Simulation summary

r2SCAN ΔSCF on r2SCAN+rVV10 geometries predicts that a C atom (bonded to H and 2 C; one of 4 alike) of intact adsorbed benzotriazole on (2×2)-O_fcc/Ir(111) at θ_O = 0.25 (at a coverage of 0.98/nm²) (remark: not checked against measurements) has an initial-state part of the C 1s shift (relative to C bonded to H and 2 C in gaseous benzotriazole, a mean over 4 such atoms, after adding the adsorbate-free surface's work function) of 1.38 eV.
r2SCAN ΔSCF on r2SCAN+rVV10 geometries gives a C atom (in C12H10Co2O6; bonded to 3 C and Co) of reacted dicobalt hexacarbonyl tert-butylacetylene (rearranged) on clean ($\bar{1}$11)-oriented monoclinic HfO$_{2}$ surface (at a coverage of 0.76/nm²) (remark: not checked against measurements; other products may be lower) an initial-state part of the C 1s shift (relative to C bonded to 2 C and 2 Co in gaseous CCTBA) of 0.68 eV.
r2SCAN ΔSCF on r2SCAN+rVV10 geometries gives a C atom (in C3H11AlN; bonded to 3 H and N; one of 3 alike) of reacted AlH3(NMe3) (split into C3H11AlN (on Mo) and H (on Mo)) on bare Mo(110) surface (at a coverage of 0.89/nm²) (remark: not checked against measurements; other products may be lower) an initial-state part of the C 1s shift (relative to C bonded to 3 H and N in gaseous AlH3(NMe3), after adding the adsorbate-free surface's work function) of 1.67 eV.
r2SCAN ΔSCF on r2SCAN+rVV10 geometries gives a C atom (in C6H13O3V; bonded to O and 2 C) of the adsorbed product of the step O-VO(OiPr)2* + H → O-VO(OiPr)(OCMe2)* + H2 (earlier: VO(OiPr)3 binds at O-H and loses OiPr as iPrOH) on α-cristobalite SiO$_{2}$ (101) with silanol number α$_{OH}$ = 4.9 nm⁻² (single silanols) (at a coverage of 0.61/nm²) (remark: not checked against measurements; the product may have lower forms) an initial-state part of the C 1s shift (relative to C bonded to H, O and 2 C in gaseous VO(OiPr)3) of 2.44 eV.
r2SCAN ΔSCF on r2SCAN+rVV10 geometries gives a C atom (in C9H24N3Zr; bonded to 3 H and N; one of 3 alike) of the adsorbed product of the step O-H* + Zr(NEtMe)4 → O-Zr(NEtMe)3* + HNEtMe on hydroxylated hexagonal La2O3(0001), with 10.0 OH per nm² (coverage 0.83 per nm²) (remark: not checked against measurements; one of several forms of this termination; the surface is metastable, as it has a lower form; the product may have lower forms) an initial-state part of the C 1s shift (relative to C bonded to 3 H and N in gaseous Zr(NEtMe)4, a mean over 4 such atoms) of -0.67 eV.
r2SCAN ΔSCF on r2SCAN+rVV10 geometries predicts that a C atom (in C9H21O3Ti; bonded to 3 H and C; one of 6 alike) of the adsorbed product of the step N-H* + Ti(OiPr)4 → N-Ti(OiPr)3* + iPrOH on Si$_{3}$N$_{4}$(0001) (β phase, NH$_{2}$: 6.0 nm⁻², NH: 6.0 nm⁻²) (at a coverage of 0.67/nm²) (remark: not checked against measurements; the product may have lower forms) has an initial-state part of the C 1s shift (relative to C bonded to 3 H and C in gaseous Ti(OiPr)4) of -0.13 eV.